## Ta5Nb3N6 (C2/m)
vdW-DF-cx results
remark: doubtful: it includes the strain energy of another functional's geometry
mixing energy relative to Nb4N3 and Ta4N3 in the I4/mmm structure: 3.473 meV/atom

## Ta3Nb5N6 (#38)
TM results
remark: doubtful: it includes the strain energy of another functional's geometry
mixing energy relative to Nb4N3 and Ta4N3 in the I4/mmm structure: 0.772 meV/atom